The band of the twist of CH2 bonded to C and Si (mixed with the rock of CH3 bonded to C; the lower in wavenumber of 2 such; one mode per cell) at the reacting site after the step Si-H* + Si(nPr)Cl3 → Si-Si(nPr)Cl2* + HCl on H–Si(100)(2×1) with one Si–H bond per dimer atom (1.2 nm² supercell) was studied in rev-vdW-DF2 (remark: not checked against measurements; the product may have lower forms), where its surface-normal component of the infrared intensity per cell equals 4.2 km/mol.

The band of the Si-O stretch of OH bonded to Si (the lower in wavenumber of 2 such; 2 modes per cell) at the reacting site after the step O-H* + SiMe3(OMe) → O-SiMe2(OMe)* + CH4 on amorphous SiO2 with 4.1 OH per nm² (1.5 nm² cell) was studied in PBEsol (remark: not checked against measurements; one small patch, and a learned potential made the glass; the product may have lower forms), where its surface-normal component of the infrared intensity per cell equals 16 km/mol.

Within r²SCAN+rVV10, the band of the antisymmetric N-H stretch of NH2 bonded to Hf and N (one mode per cell) at the reacting site after the step N-HfCl3* + N2H4 → N-HfCl2(NHNH2)* + HCl (earlier: HfCl4 binds at N-H and loses Cl as HCl) on β-Si₃N₄(0001) functionalized with NH₂ at 6.0/nm² and NH at 6.0/nm² (1.5 nm² supercell) (remark: not checked against measurements; the product may have lower forms) is found to have a surface-normal component of the infrared intensity per cell of 5.9 km/mol.

The band of the O-H stretch of weakly hydrogen-bonded OH bonded to two Hf (the lower in wavenumber of 2 such; one mode per cell) at the reacting site after the step O-H* + (O)2HfCl2* → (O)3HfCl* + HCl (earlier: HfCl4 binds at O-H and loses Cl as HCl, then the grafted group loses Cl as HCl to another O-H; one surface proton had also moved) on hydroxylated m-HfO₂(001) with 7.6 bridging OH/nm² (1.1 nm² supercell) was studied in rev-vdW-DF2 (remark: not checked against measurements; the product may have lower forms), where its surface-normal component of the infrared intensity per cell equals 7.8 km/mol.

Within rev-vdW-DF2, the band of the bend of OH bonded to Ga and W (the lower in wavenumber of 2 such; one mode per cell) at the reacting site before the step O-WF5* + H2O → O-WF4(OH)* + HF (earlier: WF6 binds at O-H and loses F as HF) on amorphous InGaZnO4 with 6.9 OH per nm² (1.2 nm² cell) (remark: not checked against measurements; one small patch, and a learned potential made the glass) is found to have a surface-normal component of the infrared intensity per cell of 60 km/mol.

The band of the C-C stretch of CH3 bonded to C (mixed with the rock of CH3 bonded to C; skeletal bend at S bonded to C and three Mo; one mode per cell) at the reacting site after the step EtSH → SEt* + H* (EtSH dissociates at a bond to H) on bare Mo(110) (1.1 nm² cell) was studied in PBEsol (remark: not checked against measurements; the product may have lower forms), where its surface-normal component of the infrared intensity per cell equals 0.6 km/mol.